{"compound": "Pd2PtCd2O8", "space_group": "C2/m", "method": "r2SCAN meta-GGA", "mean distance d_avg of the 5 nearest atoms from the Cd site [Å]": 2.292}